In6 Se1 Te7 (space group Pm, #6), middle dopant pair / SevenNet-0 (machine-learned potential) (remark: doubtful: it includes the strain energy of another functional's geometry) / pair association energy (negative favors association) 0.031 eV
S3 Sb4 Te3 (space group C2/m, #12), (010) face, 4.1-Å-thick slab / DFT (LDA) / valence band maximum below the vacuum level 5.1 eV
Hg (space group P6/mmm, #191), O_i^×, 27-atom cell, chemical potentials of the pure elements / DFT-PBEsol / defect formation enthalpy ΔH_f 0.0 eV
Ru2 Ta1 V1 (space group P4/mmm, #123), (110) face, 6.2-Å-thick slab / PET-MAD-S 1.6 (machine-learned potential) / surface energy 2.9 J m⁻²